Computed values

Calculations on ordered Zr2BiAs0.5P0.5 in P-3m1, #164 with r2SCAN meta-GGA yield a Zr–P nearest-neighbor distance of 2.62 angstrom, a Zr–As nearest-neighbor distance of 2.68 angstrom and a Zr–Bi nearest-neighbor distance of 3.02 angstrom.